We ran HSE06 on monoclinic B$_4$N$_2$PSb [#8] and found that its DOS within ~0.2 eV of E$_F$ is 0.097 states/eV per atom.
When hexagonal NiWP$_2$ [#194] is calculated with HSE06, the DOS within ~0.2 eV of E$_F$ is 0.185 states/eV per atom, the G$_H$ is 122.0 GPa, the Hill-averaged Young's modulus is 307.1 GPa, the c$_{11}$ is 340.9 GPa, the c$_{12}$ is 128.6 GPa and the c$_{13}$ is 153.5 GPa.
When hexagonal U$_3$RuRh$_2$Sn$_3$ [#174] (+0.5% (0001) biaxial strain) is calculated with PBEsol, the DOS within ~0.2 eV of E$_F$ is 1.857 states/eV per atom, the electron spin polarization in an energy window around E$_F$ is 86.57 %, the maximum atom-resolved spin moment is 1.842 μ_B, the E(ε) − E(0) is 0.541 meV atom⁻¹ and the mean biaxial stress (tension positive) is 0.782 GPa.
When hexagonal Sc$_6$PtTe$_2$ [#189] is calculated with SCAN+rVV10, the DOS within ~0.2 eV of E$_F$ is 1.153 states/eV per atom.